Computed values

Crystal & Space group & Case & Method & Remark & Result & lab value \\
\hline
monoclinic Be$_2$MgSe$_3$ & Cc & - & PET-OMAD-S (machine-learned potential) & without LO-TO splitting & top zone-centre optical mode 514 1/cm & - \\
tetragonal FNaPbTe & P4/nmm & external pressure of 6 GPa & GGA-PBEsol & - & static dielectric constant κ 33 & - \\
cubic Ag$_3$FO$_4$S & P$\bar{4}$3m & -1% uniaxial strain parallel to [110] & GGA-PBEsol & - & mean atomic volume 14 A^3/atom & - \\
orthorhombic BeSeTe$_4$Zn$_4$ & Imm2 & +1.5% (001) biaxial strain & r²SCAN & - & strain energy per atom 2.718 meV/atom; average in-plane stress (σ$_{xx}$ + σ$_{yy}$)/2 (tensile > 0) 1.090 GPa & - \\
tetragonal AlFe$_2$Si & P4/mmm & -2.4% (100) biaxial strain & GGA-PBEsol & without LO-TO splitting & top zone-centre optical mode 427 1/cm & - \\
orthorhombic CdLa$_6$Zn$_3$ & Amm2 & - & GGA-PBEsol & - & mean density of states in a window of roughly ±0.4 eV centred on E$_F$ 1.039 states/eV per atom; isotropic shear modulus μ (Hill approximation) 21.12 GPa; E$_{Hill}$ 52.05 GPa; maximum zone-centre phonon frequency ω$_{max}$ of the modelled cell 141.8 1/cm; E$_{mix}$ (ref. La$_3$Zn$_2$ and La$_3$Cd$_2$, both I4/mmm) 9.101 meV/atom; Poisson's ratio (Voigt–Reuss–Hill average) 0.232 & - \\
HfW2VC4 & I4/mmm & - & HSE & - & mean density of states in a window of roughly ±0.2 eV centred on E$_F$ 0.401 states/eV per atom & - \\
rhombohedral Cd$_3$Hg$_2$S$_5$ & R3m & -3% uniaxial strain parallel to [0001] & CAM-B3LYP & - & theoretical E$_{gap}$ 3.6 eV & - \\
cubic GeMg$_2$Se$_4$ & Fd$\bar{3}$m & external pressure of 1.5 GPa & PBEsol+U & - & mean atomic volume 22 A^3/atom & - \\
orthorhombic N$_3$PZn$_2$ & Cmc2$_1$ & -2% uniaxial strain parallel to [100] & GGA-PBEsol & - & static dielectric constant κ 11 & - \\
zinc-blende CdS & F-43m & - & HSE & - & theoretical smallest direct gap 2.061 eV & band gap 2.42 eV (sphalerite, 298 K) \\
scheelite-type BaMoO$_4$ & - & +1.6% uniaxial strain parallel to [100] & HSE & - & theoretical smallest direct gap 5.566 eV & unstrained BaMoO4 (scheelite, I41/a): optical gap 4.3 eV (powder, solid-state synthesis at 900 C, crystallite size 154 nm, UV-Vis absorption) \\